* LiCe2N3 [Immm]: r2SCAN+rVV10 energy of formation -1.4 eV per atom
* hexagonal CaNiBi [P63/mmc, #194]: r2SCAN+rVV10 energy of formation -0.5 eV per atom
* cubic Ir2Sb [Fd-3m, #227]: PBE energy of formation 0.4 eV per atom
* Ca3Sb2 [Pnma]: r2SCAN+rVV10 energy of formation -1.2 eV per atom [observed: Ca3Sb2 (phase not stated): formation enthalpy -174 kcal/mol (298 K)]
* hexagonal AcPd2Ga3 [P6/mmm, #191]: r²SCAN energy of formation -0.8 eV per atom
* tetragonal UCr2Si2 [I4/mmm, #139]: PBE energy of formation -0.2 eV per atom
* trigonal BP [P3m1, #156]: r²SCAN energy of formation -0.5 eV per atom [observed: BP (cubic, F-43m): formation enthalpy -29 kcal/mol (295 K, from violet phosphorus)]
* cubic In3TaSe4 [I-43m, #217]: r2SCAN+rVV10 energy of formation -0.5 eV per atom
* rhombohedral CoAl3O6 [R3, #146]: r²SCAN energy of formation -2.8 eV per atom
* tetragonal ZnSbO2Cl [P4mm, #99]: r2SCAN+D4 energy of formation -1.5 eV per atom
* tetragonal GdPdSb2 [P4/nmm, #129]: r²SCAN energy of formation -0.9 eV per atom
* trigonal Ni3As2Se2 [P-3m1, #164]: r²SCAN energy of formation -0.3 eV per atom